compound & space group & system & functional & remark & result \\
\hline
InGa$_{3}$Al$_{4}$Se$_{8}$ & #156 & neutral point defect Ga$_\text{Se}$ (site 5 of 8), 48-atom simulation cell & DFT (LDA) & doubtful: the moment doesn't fit the electron count, so bands are partly filled on this k-mesh & net spin moment of the cell 0.755 μB; largest spin moment on one atom 0.190 μB \\
LaRh2CoB & P2/m & - & PBEsol+DMFT & - & largest lasting moment of a d shell in the paramagnet 0.782 μB; largest instantaneous moment of a d shell 1.514 μB \\
Ba$_{2}$SrAu$_{3}$In$_{9}$ & #42 & - & DFT-HSE06 & doubtful: it includes the strain energy of another functional's geometry & formation energy -0.53 eV/atom \\
GdRu2B2 & Fddd & (001) surface, 7.3 Å film & DFT-HSE06 & - & theoretical band gap 0.00 eV \\
Ba$_{6}$RhSb$_{2}$ & #157 & neutral point defect N$_\text{i}$, 27 atoms per supercell, pure elements as reference & vdW-DF-C09 & doubtful: it includes the strain energy of another functional's geometry & formation energy -2.09 eV \\
Li$_{2}$Cu$_{2}$TeO$_{6}$ & #12 & point defect Hg$_\text{Li}$, 1 out of 8 & DFT-r2SCAN & doubtful & largest spin moment on one atom 0.614 μB \\
Zr$_{4}$TiC$_{5}$(001) surface & #139 & 11.5 Å thick & PBEsol+DMFT & - & theoretical band gap 0.00 eV \\
MgPt5P & P4/mmm & Se substituting for P, 1 in 4 & DFT-r2SCAN & - & substitution energy 2.08 eV \\